Simulation summary

According to DD-r2SCAN, a Pt interstitial in cubic gallium(III) arsenide (net spin 1 μB at charge +1 and 0 μB at charge 0) (remark: such values missed their lab check) has a vertical PL energy, conduction band electron captured by the defect at q = +1 of 0.84 eV and an E_opt (vertical), hole photoionization to the valence band from charge +1 of 0.51 eV. According to HISS, Sr on Zr's site in monoclinic ZrO2 in P21/c (net spin 2 μB at charge +2 and 1 μB at charge +1, in a metastable form at charge +1) (remark: the same atoms are lower as another defect; such values missed their lab check) has a vertical PL energy, conduction band electron captured by the defect at q = +2 of 3.73 eV. At the r2SCAN meta-GGA level, Si on Hf's site next to a vacancy of O in monoclinic HfO2 in P21/c (on the O site with 3 Hf neighbours at a mean 2.08 Å, net spin 1 μB at charge +1 and 0 μB at charge 0, in a metastable form at charge +1) (remark: one charge is never the lowest (negative U); the host also self-traps holes; such energies were too low in their lab check) shows a vertical luminescence energy for valence-band hole capture, initial defect charge 0 of 1.28 eV and an E_opt (vertical), hole photoionization to the valence band from charge +1 of 4.00 eV. At the HISS level, an As atom occupying a Si lattice site paired with a H interstitial in 4H-silicon carbide in P63mc (on the quasi-cubic site of Si, net spin 1 μB at charge +1 and 0 μB at charge 0, in a metastable form at charge +1) (remark: one charge is never the lowest (negative U); such values missed their lab check) shows a vertical PL energy, conduction band electron captured by the defect at q = +1 of 2.09 eV, a vertical excitation energy from the defect level to the CBM, initial charge state 0 of 3.42 eV, a vertical luminescence energy for valence-band hole capture, initial defect charge 0 of 0.26 eV and an E_opt (vertical), hole photoionization to the valence band from charge +1 of 1.59 eV. According to HISS, a Cd atom occupying a Ga lattice site paired with a Cd atom occupying a Ga lattice site in wurtzite gallium(III) nitride in P63mc (net spin 2 μB at charge 0 and 1 μB at charge -1) (remark: such values missed their lab check) has a vertical PL energy, conduction band electron captured by the defect at q = 0 of 2.82 eV, a vertical excitation energy from the defect level to the CBM, initial charge state -1 of 3.91 eV, a vertical luminescence energy for valence-band hole capture, initial defect charge -1 of 0.15 eV and an E_opt (vertical), hole photoionization to the valence band from charge 0 of 1.24 eV. At the r2SCAN meta-GGA level, a native B interstitial in c-boron nitride (net spin 0 μB at charge +1 and 1 μB at charge 0, in a metastable form at charge +1) (remark: such energies were too low in their lab check) shows a vertical PL energy, conduction band electron captured by the defect at q = +1 of 0.51 eV, a vertical excitation energy from the defect level to the CBM, initial charge state 0 of 3.70 eV, a vertical luminescence energy for valence-band hole capture, initial defect charge 0 of 1.29 eV and an E_opt (vertical), hole photoionization to the valence band from charge +1 of 4.48 eV. At the r2SCAN meta-GGA level, a N atom occupying an O lattice site paired with a H interstitial in wurtzite zinc(II) oxide in P63mc (net spin 1 μB at charge +3 and 0 μB at charge +2) (remark: one charge is never the lowest (negative U); the pair isn't bound at some charges; one charge would lose its carrier to a band; such energies were too low in their lab check) shows a vertical PL energy, conduction band electron captured by the defect at q = +3 of 0.68 eV and an E_opt (vertical), hole photoionization to the valence band from charge +3 of 0.58 eV. According to HSE06 hybrid DFT, vanadium (V, which isn't a vacancy) on Al's site in wurtzite AlN in P63mc (net spin 1 μB at charge +1 and 2 μB at charge 0) (remark: such energies were too low in their lab check) has a vertical PL energy, conduction band electron captured by the defect at q = +1 of 2.46 eV, a vertical excitation energy from the defect level to the CBM, initial charge state 0 of 4.11 eV, a vertical luminescence energy for valence-band hole capture, initial defect charge 0 of 1.48 eV and an E_opt (vertical), hole photoionization to the valence band from charge +1 of 3.13 eV. At the HISS level, N on S's site in 2H-WS2 in P63/mmc (net spin 1 μB at charge 0 and 0 μB at charge -1) (remark: such values missed their lab check) shows a vertical PL energy, conduction band electron captured by the defect at q = 0 of 1.45 eV, a vertical excitation energy from the defect level to the CBM, initial charge state -1 of 1.49 eV, a vertical luminescence energy for valence-band hole capture, initial defect charge -1 of 0.15 eV and an E_opt (vertical), hole photoionization to the valence band from charge 0 of 0.20 eV. At the HISS level, a S atom occupying an O lattice site in HfZrO4 (HZO) in Pc (on the O site with 2 Hf + 1 Zr neighbours at a mean 2.11 Å, net spin 1 μB at charge +3 and 0 μB at charge +2, in a metastable form at charge +3) (remark: one charge is never the lowest (negative U); such values missed their lab check) shows a vertical PL energy, conduction band electron captured by the defect at q = +3 of 4.14 eV. According to DD-r2SCAN, a Ni atom occupying a Hf lattice site in zircon-type hafnium orthosilicate (net spin 3 μB at charge +1 and 2 μB at charge 0) (remark: such values missed their lab check) has a vertical PL energy, conduction band electron captured by the defect at q = +1 of 6.17 eV, a vertical excitation energy from the defect level to the CBM, initial charge state 0 of 8.17 eV, a vertical luminescence energy for valence-band hole capture, initial defect charge 0 of 0.41 eV and an E_opt (vertical), hole photoionization to the valence band from charge +1 of 2.42 eV. At the DD-r2SCAN level, a Zr atom occupying a Ga lattice site paired with a missing Ga atom in beta-gallia (on the Ga site with 4 O neighbours at a mean 1.84 Å and the Ga site with 4 O neighbours at a mean 1.84 Å, net spin 2 μB at charge +2 and 1 μB at charge +1) (remark: the same atoms are lower as another defect; one charge is never the lowest (negative U); the pair isn't bound at some charges; such values missed their lab check) shows a vertical PL energy, conduction band electron captured by the defect at q = +2 of 0.91 eV and a vertical excitation energy from the defect level to the CBM, initial charge state +1 of 5.21 eV. According to HSE06 hybrid DFT, a Sn atom occupying a Zn lattice site in zinc-blende ZnTe (net spin 1 μB at charge +1 and 0 μB at charge 0) (remark: such energies were too low in their lab check) has a vertical PL energy, conduction band electron captured by the defect at q = +1 of 0.92 eV, a vertical excitation energy from the defect level to the CBM, initial charge state 0 of 1.45 eV, a vertical luminescence energy for valence-band hole capture, initial defect charge 0 of 0.79 eV and an E_opt (vertical), hole photoionization to the valence band from charge +1 of 1.33 eV. According to HSE06 hybrid DFT, Mo on In's site next to a vacancy of In in bixbyite In2O3 in Ia-3 (on the In site with 6 O neighbours at a mean 2.18 Å and the In site with 6 O neighbours at a mean 2.19 Å, net spin 1 μB at charge +1 and 0 μB at charge 0) (remark: one charge is never the lowest (negative U); the host also self-traps holes; such energies were too low in their lab check) has a vertical luminescence energy for valence-band hole capture, initial defect charge 0 of 0.10 eV and an E_opt (vertical), hole photoionization to the valence band from charge +1 of 2.19 eV. According to r2SCAN meta-GGA, a Rh atom occupying a Ti lattice site in rutile titania (net spin 1 μB at charge 0 and 0 μB at charge -1) (remark: depends on the cell's size; such energies were too low in their lab check) has a vertical PL energy, conduction band electron captured by the defect at q = 0 of 0.93 eV and a vertical excitation energy from the defect level to the CBM, initial charge state -1 of 2.04 eV. At the DD-r2SCAN level, a C atom occupying an O lattice site in sapphire (aluminium oxide) (net spin 1 μB at charge +3 and 0 μB at charge +2) (remark: it has rearranged away from the named sites; such values missed their lab check) shows a vertical PL energy, conduction band electron captured by the defect at q = +3 of 4.83 eV, a vertical excitation energy from the defect level to the CBM, initial charge state +2 of 8.52 eV, a vertical luminescence energy for valence-band hole capture, initial defect charge +2 of 1.63 eV and an E_opt (vertical), hole photoionization to the valence band from charge +3 of 5.32 eV. At the r2SCAN meta-GGA level, a Pt atom occupying a Mg lattice site in MgO (magnesia) in Fm-3m (net spin 0 μB at charge +2 and 1 μB at charge +1) (remark: such energies were too low in their lab check) shows a vertical PL energy, conduction band electron captured by the defect at q = +2 of 2.05 eV, a vertical excitation energy from the defect level to the CBM, initial charge state +1 of 5.30 eV, a vertical luminescence energy for valence-band hole capture, initial defect charge +1 of 0.39 eV and an E_opt (vertical), hole photoionization to the valence band from charge +2 of 3.65 eV. According to HISS, a C atom occupying a La lattice site in hexagonal lanthanum(III) oxide (net spin 0 μB at charge -1 and 1 μB at charge -2, in a metastable form at charge -1) (remark: it has rearranged away from the named sites; one charge is never the lowest (negative U); the same atoms are lower as another defect; the host also self-traps holes; such values missed their lab check) has a vertical luminescence energy for valence-band hole capture, initial defect charge -2 of 3.49 eV. According to r2SCAN meta-GGA, Tc on Si's site in β-Si3N4 in P63/m (net spin 3 μB at charge -4 and 2 μB at charge -5) (remark: one charge is never the lowest (negative U); an unsure charge correction; such energies were too low in their lab check) has a vertical PL energy, conduction band electron captured by the defect at q = -4 of 0.33 eV, a vertical excitation energy from the defect level to the CBM, initial charge state -5 of 1.57 eV, a vertical luminescence energy for valence-band hole capture, initial defect charge -5 of 3.42 eV and an E_opt (vertical), hole photoionization to the valence band from charge -4 of 4.66 eV.